First-principles data

KLiCeS3 in P21/m by r2SCAN+rVV10 → K-site Vzz -0.75 ×10²¹ V/m², EFG asymmetry parameter η at the K site 0.33, unsigned quadrupole coupling constant (QCC) of K 1.09 MHz, highest NQR transition frequency for K 0.553 MHz, Li-site Vzz 0.044 ×10²¹ V/m², EFG asymmetry parameter η at the Li site 0.88
Sr3ZnAl4O10 in Pca21 by r2SCAN meta-GGA → heat of formation -3.1 eV per atom
Nb3Co4B7 in Cmcm by r2SCAN meta-GGA → (ρλ)_max (worst transport axis) 29.4 ×10⁻¹⁶ Ω m², spin polarization of the current 11 %
Cs2MgPu2S6 in C2/m by r2SCAN+rVV10 → heat of formation -1.7 eV per atom